Simulation summary

Cu self-diffusion along the coincidence interface of Cu(111) with O-terminated α-quartz SiO2(0001), periodic interface cell with 4:1 surface cells, 0° between the lattices, SiO$_2$ strain 2.8% × 2.8% by DFT-PBEsol (remark: the same calculation in r2SCAN missed its lab check; an idealized interface; may depend on the cell's width) -> migration barrier of the Cu self-interstitial (along [-101]) 0.42 eV, migration barrier of the Cu self-interstitial (along [1-21]) 0.42 eV